Simulation summary

ZnInGaO4 (R3m), Pt on the Ga site, ordered model, neutral, 1 unpaired electron by HSE06 (remark: its small supercell probably lowers the symmetry) => on-site IFC of Pt (softest axis) 14.4 eV/Å², middle eigenvalue of the on-site force-constant matrix of Pt 26.7 eV/Å², on-site force constant of Pt along the stiffest direction 36.1 eV/Å²